Nb5Si3 in Fmmm, Cr substituting for Nb (4-fold site), 1 in 20 | mBEEF (remark: doubtful: it includes the strain energy of another functional's geometry) | substitution energy E_sub 0.8 eV
FeSi-type ruthenium monosilicide, vanadium atom occupying a Ru lattice site, 1 in every 16 substituted | DFT-LDA (remark: doubtful) | substitution energy E_sub 0.5 eV
Sn₃S₅Se, Bi atom occupying a S lattice site (site 2 of 2) in a sheet, 1 in every 20 substituted | r2SCAN+D3(BJ) (remark: doubtful: it includes the strain energy of another functional's geometry) | substitution energy E_sub 2.6 eV
AuIr₂Sc₄ in R3̄m, Cd atom occupying an Au lattice site, 1 in every 4 substituted | PET-MAD-S 1.6 (machine-learned potential) | substitution energy E_sub 1.1 eV
Pt₃Mo in P4/mmm, Re atom occupying a Mo lattice site, 1 in every 9 substituted | vdW-DF-C09 (remark: doubtful: it includes the strain energy of another functional's geometry) | substitution energy E_sub 0.4 eV
β-zirconium monosilicide, Al atom occupying a Si lattice site, 1 in every 12 substituted | hybrid DFT (HSE06) | substitution energy E_sub 0.7 eV
Sn₂Cu in Fm3̄m, Pb atom occupying a Sn lattice site, 1 in every 16 substituted | MACE-MPA-0 (machine-learned potential) | substitution energy E_sub 0.2 eV
Rb₂GeCl₄Br₂ in I4/mmm, Te atom occupying a Cl lattice site, 1 in every 16 substituted | hybrid DFT (HSE06) (remark: doubtful: it includes the strain energy of another functional's geometry) | substitution energy E_sub 2.6 eV
TiPd6In in P4/mmm, Mn substituting for Ti, 1 in 4 | DFT (r2SCAN) | substitution energy E_sub 1.6 eV
L12 Ni3Fe in Pm-3m, Pd substituting for Fe, 1 in 8 | DFT (PBEsol) | substitution energy E_sub 0.5 eV
CaAu2In2 in P-1, Tl substituting for In (5-fold site), 1 in 12 | BEEF-vdW (remark: doubtful: it includes the strain energy of another functional's geometry) | substitution energy E_sub 0.5 eV
MnRh4NiGa2 in P4/mmm, Zn substituting for Ni, 1 in 4 | MACE-MPA-0 (machine-learned potential) | substitution energy E_sub -1.1 eV
TiMo3Se7Te in P1, S substituting for Se (site 3 of 7), 1 in 14 | r2SCAN+D3(BJ) | substitution energy E_sub -0.4 eV
skippenite (Bi₂Se₂Te) in R3̄m, Na atom occupying a Bi lattice site, 1 in every 14 substituted | hybrid DFT (HSE06) (remark: doubtful: it includes the strain energy of another functional's geometry) | substitution energy E_sub 0.4 eV
Hf₄Ca₃SrO₁₂ in Pm, Ba atom occupying a Ca lattice site (site 2 of 3), 1 in every 6 substituted | r2SCAN+rVV10 | substitution energy E_sub 0.6 eV
PbAuNaTe₂ in P1̄, Ag atom occupying a Pb lattice site, 1 in every 6 substituted | DFT (r2SCAN) | substitution energy E_sub 1.6 eV